Computed values

When CaSnN2 (Pna21) is calculated with the study of doping limits (r²SCAN+rVV10, against HSE06's band edges), the p-type dopability limit above the valence band edge is 1.19 eV and the n-type doping limit below the CBM is -0.59 eV.
When orthorhombic Pr₂SiO₄Te is calculated with the study of doping limits (r²SCAN, against HSE06's band edges), the p-type dopability limit above the valence band edge is -0.06 eV and the n-type doping limit below the CBM is 0.47 eV.